Computed values

formula  system  method  remark  nuclear quadrupole coupling constant C_Q of ¹⁷O [MHz]  η_Q
a-InGaZnO4 (cooling rate 270 K/ps)  O atom (bonded to 2 In and 1 Ga at 1.84 to 2.08 Å), undefected host, quenched structure no. 7  r²SCAN  such values missed their lab check; a learned potential made the glass  5.36  0.67